wurtzite cuprous iodide (P6_3mc, hexagonal) / r2SCAN+rVV10 / bulk modulus B: 47 GPa; vs experimental value: CuI (F-43m): bulk modulus 35.5 GPa
rhombohedral Al28SiC20 (R3, rhombohedral) / r2SCAN meta-GGA / total magnetic moment per atom: 0.00 μB/atom
monoclinic Na7EuBe8GeO4(AsO4)7 (C2, monoclinic) / r2SCAN meta-GGA (remark: the magnetic order is undecided) / total magnetic moment per atom: 0.12 μB/atom
orthorhombic Ti5IrO12 (Cmmm, orthorhombic) / r2SCAN+U / total magnetic moment per atom: 0.00 μB/atom
triclinic GdGe39PSe8S31 (P1, triclinic) / r2SCAN meta-GGA / bulk modulus B: 21 GPa
orthorhombic WTeSe (Pnnm, orthorhombic) / HSE06 hybrid DFT / theoretical energy band gap: 1.33 eV
Be13Se15 (Pmmn) / r2SCAN+rVV10 / ρ_calc: 4.35 g/cc / ΔE vs. competing phases: 34 meV per atom / cohesive energy: 4.09 eV per atom
hexagonal HfNi6Si4 (P-6m2, hexagonal), (30-31) surface plane, without spin polarization / r2SCAN meta-GGA / surface energy per unit area: 1.99 J m-2